rutile tungsten dioxide(001) surface, 6.7 Å thick film
functional: r2SCAN meta-GGA
electron work function: 4.0 eV
lab value: WO2 (P21/c): work function = 4.95 eV

MoCoSi (space group F-43m), (110) surface, 9.8 Å film
functional: r2SCAN meta-GGA
total magnetic moment per atom: 0.0 μB per atom

1T-titanium diselenide (space group P-3m1, trigonal), 2D form, 2L
functional: r2SCAN+rVV10
electronic DOS in a window of about ±0.2 eV centered on the Fermi energy: 0.226 states/eV per atom

trigonal Al$_5$GaP$_6$ (space group P3m1, trigonal)
functional: GGA-PBEsol
cell parameter a: 3.857 Å
lattice constant c: 19.01 Å